Computed values

Q: What does r²SCAN+rVV10 give for Zn2OTe in P1 (remark: the magnetic order is undecided)?
A: The maximum local magnetic moment is 0.12 μ_B, the saturation magnetization is 0.02 T and the magnitude of the spin polarisation of the Fermi-level density of states is 7 %.